Computed values

TaNbC<sub>2</sub> (space group P4/nmm), neutral Ta-site vacancy (V<sub>Ta</sub>), 32-atom simulation cell / r²SCAN-L / density of states within about 0.4 eV of the Fermi energy: 0.320 states/eV per atom
strontium tellurate (SrTeO<sub>4</sub>) (space group Pbcn), (100) surface, 8.4 Å thick layer / LDA (remark: doubtful: it includes the strain energy of another functional's geometry) / surface energy: 1.0 J m⁻²
Sr3Rh7Cu2 (space group C2/m) / r2SCAN / density of states within about 0.4 eV of the Fermi energy: 1.031 states/eV per atom
FeCo3N4 (space group P-43m) / rSCAN / density of states within about 0.4 eV of the Fermi energy: 0.661 states/eV per atom
Sc<sub>4</sub>Cu<sub>3</sub>AuGa<sub>4</sub> (space group Pm) / r2SCAN / formation energy from the elements: -0.6 eV/atom
ZnGa<sub>2</sub>SeTe<sub>3</sub> (space group P1) / r2SCAN / V/N: 29 Å3/atom
Na<sub>2</sub>AgPO<sub>4</sub> (space group I-42m) / HSE06 / calculated direct band gap: 4.437 eV
Zr<sub>2</sub>TiNb<sub>3</sub>N<sub>6</sub> (space group P3m1), neutral Ti on the Nb site (Ti<sub>Nb</sub>) (site 2 of 3), 48-atom supercell, elemental reference states / PET-OMAD-S (machine-learned potential) / defect formation enthalpy ΔH<sub>f</sub>: -1.0 eV